Cu₃Ga₃SiSe₈ (P4̄, #81) was studied in DFT (PBEsol) (remark: without LO-TO splitting), where its highest zone-center phonon frequency equals 411 cm-1. Within MACE-MPA-0 (machine-learned potential), InFeNAs (R3m) (remark: without LO-TO splitting) is found to have a highest zone-center phonon frequency of 486 cm-1. Within DFT (PBEsol), Li₂CdThTe₄ (P2/m, #10) (remark: without LO-TO splitting) is found to have a highest zone-center phonon frequency of 270 cm-1. ordered In₀.₇₅Ga₀.₂₅As₀.₇₅Sb₀.₂₅ (Pmm2, #25) was studied in PET-MAD-S 1.6 (machine-learned potential) (remark: without LO-TO splitting), where its highest zone-center phonon frequency equals 237 cm-1. Within DFT (r2SCAN), CsRbTlInO₄ (P2/m, #10) (remark: without LO-TO splitting) is found to have a highest zone-center phonon frequency of 471 cm-1. Within BEEF-vdW, CaC₄Se₄ (I4₁/amd, #141) (remark: without LO-TO splitting) is found to have a highest zone-center phonon frequency of 2088 cm-1. ordered Sn₀.₇₅Si₀.₂₅O₂ (P4̄m2, #115) (at 2.5 GPa) was studied in rigid-ion Morse (force field) (remark: without LO-TO splitting), where its highest zone-center phonon frequency equals 860 cm-1. BaLaNi₂Ru₂Ge₄ (C222, #21) was studied in DFT (PBEsol) (remark: without LO-TO splitting), where its highest zone-center phonon frequency equals 284 cm-1. ZrAg₅ (Cmmm, #65) (on the lattice of ZrPd5) was studied in PET-OMat-S (machine-learned potential) (remark: without LO-TO splitting), where its highest zone-center phonon frequency equals 223 cm-1. Within DFT (PBEsol), Li₂TlPO₄ (I4̄2m, #121) (-1.5% uniaxial strain along [100]) (remark: without LO-TO splitting) is found to have a highest zone-center phonon frequency of 957 cm-1. Within DFT (PBEsol), Fe₂Co (I4/mmm, #139) (at 16 GPa) (remark: without LO-TO splitting) is found to have a highest zone-center phonon frequency of 351 cm-1. Within DFT (PBEsol), yttrium orthoaluminate (Imma, #74) (-3% uniaxial strain along [100]) (remark: without LO-TO splitting) is found to have a highest zone-center phonon frequency of 786 cm-1. Within DFT (PBEsol), BiSbO₃ (Pna2₁, #33) (+1.5% uniaxial strain along [100]) (remark: without LO-TO splitting) is found to have a highest zone-center phonon frequency of 633 cm-1. Within DFT (PBEsol), ordered In₀.₇₅Ga₀.₂₅Se₀.₂₅S₀.₇₅ (Pm, #6) (-1% biaxial strain in the (001) plane) (remark: doubtful: it relaxed to a cell whose proportions differ from the given one's by over 8%; without LO-TO splitting) is found to have a highest zone-center phonon frequency of 326 cm-1. LiYSe2 (I41/amd) (on the lattice of LiYS2) was studied in DFT (r2SCAN) (remark: without LO-TO splitting), where its highest zone-center phonon frequency equals 256 cm-1. Within DFT (PBEsol), CaNiAuSi₂ (I4̄m2, #119) (remark: without LO-TO splitting) is found to have a highest zone-center phonon frequency of 411 cm-1.